First-principles data

compound  symmetry  system  theory  remark  result
BaTiO3  Amm2  +1.8% shear strain between [001] and [010]  rigid-ion Morse (force field)  doubtful  strain-induced change in total energy 0.628 meV per atom; shear component of the stress tensor 0.872 GPa
IrGe  Pnma  at 12 GPa  SOGGA  -  optical reflectivity at a wavelength of 589 nm 42.78 %; refractive index at 589 nm 4.217; optical constant k at λ = 589 nm 1.504; refractive index at 193 nm 2.795; optical constant k at λ = 193 nm 2.413